Formula, Symmetry, System, Functional, Result
TiFeZn2, F-43m, -, DFT-r2SCAN, bulk modulus 114 GPa
silver chromium vanadium oxide AgCrVO4, "P-1, #2", -, r²SCAN+U, volume 13.3 Å³/atom
GaNiS4Sb, "P2/m, #10", -, r²SCAN+rVV10, volume 21.7 Å³/atom
iron iridium boride Fe2IrB2, "P4/mbm, #127", -, DFT-r2SCAN, gain of a spin spiral over the lowest collinear order 0.0 meV per magnetic atom; twist of the spin spiral 0 ° per nm; angle from collinear of the spiral's nearest spins that turn 0.00 °
potassium lanthanum technetium oxide KLaTc2O6, "Pmn2_1, #31", -, DFT-HSE06, volume 12.2 Å³/atom
AsGaSZn, "R3m, #160", "light: 638, lifetime: 1, gap: HSE06, bands: semilocal", AMSET (on r²SCAN's bands), mobility of electrons in the cell 915.0 cm²/(V s); mobility of holes in the cell 221.6 cm²/(V s)
lanthanum niobium oxide LaNbO, "P4/nmm, #129", -, DFT-r2SCAN, density 7.83 g/cm³; energy above competing phases 75 meV/atom; cohesive energy 6.37 eV/atom; states at Fermi level 0.76 per eV per atom
HfSnWSe6, P-1, -, r²SCAN+rVV10, energy of formation -0.79 eV/atom